Calculated properties

* Ti3Se4 [P63/m], Ti-site Rh, site fraction 1/12: GFN1-xTB (tight binding) mean density of states in a window of roughly ±0.4 eV centred on EF 2.643 states/eV per atom
* Cr2NiB2 [P4/mbm], neutral Cr-on-Ni antisite, 40-atom cell: r2SCAN mean density of states in a window of roughly ±0.4 eV centred on EF 0.666 states/eV per atom
* MgCdSc3Ag [I4/mmm]: r2SCAN mean density of states in a window of roughly ±0.4 eV centred on EF 0.871 states/eV per atom, G_VRH 38.47 GPa, modulus of elasticity (Hill average) 97.35 GPa, mixing energy relative to Mg2Sc3Ag and Cd2Sc3Ag in the P4/mmm structure -6.616 meV/atom, Poisson's ratio (Hill) 0.265, longitudinal wave velocity of the polycrystalline aggregate 4.965 km s⁻¹
* Au2Pt [I4/mmm], neutral Pt vacancy, simulation box of 27 atoms: r²SCAN+SOC mean density of states in a window of roughly ±0.4 eV centred on EF 0.497 states/eV per atom
* Ga5Mn2Hf [C2/m], Hf-site Ta, site fraction 1/4: PBEsol (remark: doubtful: it relaxed to a cell whose proportions differ from the given one's by over 8%) mean density of states in a window of roughly ±0.4 eV centred on EF 0.422 states/eV per atom, electron spin polarization in an energy window around EF -14.37 %, net spin magnetic moment per cell 18.12 μB, largest local spin magnetic moment μ_spin 2.323 μB
* Zr3Ir2RhAl3 [P31m], neutral Ir vacancy, 27-atom cell: r2SCAN mean density of states in a window of roughly ±0.4 eV centred on EF 0.574 states/eV per atom
* Al9WNbTi [Cm], Nb-site Hf, site fraction 1/5: PBEsol mean density of states in a window of roughly ±0.4 eV centred on EF 0.286 states/eV per atom
* tricopper silicide [Pmmn], neutral Cu vacancy (site 2 of 2), simulation box of 32 atoms: HSE06 mean density of states in a window of roughly ±0.4 eV centred on EF 0.229 states/eV per atom
* Zr3C2Si [P63/mmc], neutral O at an interstitial site, simulation box of 36 atoms: r2SCAN mean density of states in a window of roughly ±0.4 eV centred on EF 0.274 states/eV per atom
* Sn5Cu3Au3Pd [Cm], neutral Sn vacancy (site 1 of 5), simulation box of 36 atoms: r2SCAN (remark: doubtful: a label or description may not fit the structure that was computed) mean density of states in a window of roughly ±0.4 eV centred on EF 0.399 states/eV per atom
* MnFe3Se4 [P-42m], P substituting for Se, 1 in 16: PBEsol mean density of states in a window of roughly ±0.4 eV centred on EF 1.001 states/eV per atom, electron spin polarization in an energy window around EF -29.43 %, net spin magnetic moment per cell 3.45 μB, largest local spin magnetic moment μ_spin 2.157 μB
* Hf3TiIr2Al16 [I4mm]: HSE06 mean density of states in a window of roughly ±0.4 eV centred on EF 0.313 states/eV per atom, mixing energy relative to Hf2IrAl8 and Ti2IrAl8 in the P4/mmm structure 2.342 meV/atom
* MoTiZr3C5 [Cm]: PBEsol mean density of states in a window of roughly ±0.4 eV centred on EF 0.258 states/eV per atom
* AlIr3V2 [P4/mmm], Al-site Cd, site fraction 1/4: HSE06 mean density of states in a window of roughly ±0.4 eV centred on EF 0.620 states/eV per atom
* HfZr4Zn3 [P4/mmm], Ta substituting for Zr (next to 4 Hf, 4 Zn and 4 Zr), 1 in 16: N12 (remark: doubtful: the cell may not be fully relaxed) mean density of states in a window of roughly ±0.4 eV centred on EF 0.845 states/eV per atom
* Y5Ge3O [P63/mcm], Y-site Lu (8-fold site), site fraction 1/20: HSE06 mean density of states in a window of roughly ±0.4 eV centred on EF 0.322 states/eV per atom
* MgSrBa2 [P4/mmm], Mg-site Ca, site fraction 1/8: PBEsol mean density of states in a window of roughly ±0.4 eV centred on EF 1.319 states/eV per atom
* MoZrGe [Pnma]: r²SCAN+rVV10 mean density of states in a window of roughly ±0.4 eV centred on EF 0.437 states/eV per atom
* Al2Ru5Ta2Ti [P4/mmm]: r²SCAN+rVV10 mean density of states in a window of roughly ±0.4 eV centred on EF 0.367 states/eV per atom
* BaPdAg2In4 [R-3m]: PBEsol mean density of states in a window of roughly ±0.4 eV centred on EF 0.414 states/eV per atom
* Ir6CrV [P-6m2], Ir-site Pd (site 2 of 2), site fraction 1/18: r²SCAN+rVV10 mean density of states in a window of roughly ±0.4 eV centred on EF 0.652 states/eV per atom
* Ta3MoAsP3 [Amm2], neutral Ta vacancy (next to 2 As and 4 P), 24-atom cell: HISS mean density of states in a window of roughly ±0.4 eV centred on EF 0.286 states/eV per atom
* Sn3Pt2 [P63/mmc]: vdW-DF3-opt1 mean density of states in a window of roughly ±0.4 eV centred on EF 0.343 states/eV per atom
* Zn8AuMg3 [R3m]: HSE06 mean density of states in a window of roughly ±0.4 eV centred on EF 0.222 states/eV per atom